In4AlSb3P2 in Cm, +1% biaxial strain in the (001) plane, other dimensions held; HSE06; calculated direct gap E$_{g}$,dir 0.638 eV
ordered SnSSe$_{0.5}$Te$_{0.5}$ in P3m1, no. 156, under uniaxial strain of +0.5% in the [1$\bar{1}$00] direction; vdW-DF-cx; atomic volume 26 A^3/atom